First-principles data

Formula, Symmetry, System, Method, net μ_spin per cell [μ_B], Largest on-site spin moment [μ_B]
ScInGaN₃, #9, "Cd atom occupying a Sc lattice site (CdSc), sublattice concentration 1/6", r2SCAN+D3(BJ), 1, 0.219